DFT results

PtPbSeTe (P4/mmm)
functional: optB88-vdW
volume: 26.1 Å³/atom

cubic La₂MnTiO₆ (Fm3̄m)
functional: PET-OMat-S (machine-learned potential)
bulk modulus: 142 GPa